Calculated properties

When ZnSe (#186) (under uniaxial strain of -2.4% in the [11-20] direction, other dimensions fixed) is calculated with HSE06, the calculated band gap Eg is 2.53 eV. As measured, unstrained ZnSe (F-43m) has a band gap of 2.67 eV (300 K, direct).
We ran HSE06 on ordered Sr0.5Ca1.5IrAgN (#65) and found that its calculated band gap Eg is 0.00 eV.